Compound; System; Functional; Remark; Electronic contribution to the reaction energy [eV]; Gibbs free energy of reaction at 200 °C and 1 bar partial pressure of each gas [eV]; Gibbs free energy of reaction at 300 °C and 1 bar partial pressure of each gas [eV]; Gibbs free energy of reaction at 400 °C and 1 bar partial pressure of each gas [eV]
reaction Ru(acac)2(CO)2(g) + 3 N2H4(g) → Ru(s) + 6 HCN(g) + 6 CO(g) + 10 H2(g); acac: acetylacetonate; r2SCAN+rVV10//rev-vdW-DF2; this method missed its lab check, putting depositions too far uphill; 17.59; 2.41; -0.14; -2.70
reaction AlH3(N(CH3)3)(g) + 1/2 [RhCl(CO)2]2(g) → Rh(s) + AlCl(g) + N(CH3)3(g) + 2 CO(g) + 3/2 H2(g); -; r2SCAN+rVV10//rev-vdW-DF2; this method missed its lab check, putting depositions too far uphill; 2.55; -0.26; -0.80; -1.33